| Compound | Case | Theory | Remark | ⁶⁷Zn NQCC (C_Q) [MHz] |
|---|---|---|---|---|
| amorphous InGaZnO4 generated with a cooling rate of 270 K/ps | Zn atom (bonded to 3 O and 1 H; to 4 O without the defect; 1.78 Å from the defect) at an O vacancy holding two H (charge 0; as two H on metals; the missing O was bonded to 1 In, 1 Ga and 2 Zn; nearest metals Ga at 1.8 Å, Zn at 2.0 Å, In at 2.2 Å, Zn at 2.3 Å and In at 3.6 Å) | LAK on r2SCAN geometries | such values missed their lab check; a learned potential made the glass | 20.5 |